First-principles data

When SrIn₂SbP in P6₃mc, hexagonal is calculated with MACE-MPA-0 (machine-learned potential), the elastic constant C44 is 21.80 GPa, the Poisson's ratio (Hill average) is 0.285, the longitudinal speed of sound in a polycrystal is 3.596 km/s, the transverse speed of sound in a polycrystal is 1.971 km/s and the elastic Debye temperature is 208.3 K.
When AlGa3N4 in Pm is calculated with PBEsol, the energy relative to the Cm order with 42% unlike pairs is -0.442 meV/atom.
We ran r²SCAN+rVV10 on NbFeBi in F4̄3m, cubic (fixed NbFeSb cell) and found that its largest spin moment on one atom is 0.000 μB.
When AgBiNCl in R3m, rhombohedral is calculated with LDA, the theoretical band gap is 0.65 eV.